Computed values

Task: estimate the r2SCAN ΔSCF on r2SCAN+rVV10 geometries result for an F atom (bonded to S; one of 5 alike) of intact adsorbed SF6 on bare monoclinic HfO2(001) (coverage 0.95 per nm²) (remark: not checked against measurements; the surface is metastable, as it has a lower form; less sure, as electrons probably drifted into a level that the hole pulls down).
Answer: ΔBE(F 1s) vs. F bonded to S in SF6(g) -0.34 eV and screening contribution to the F 1s binding energy shift with respect to F bound to S in gaseous SF6 -1.38 eV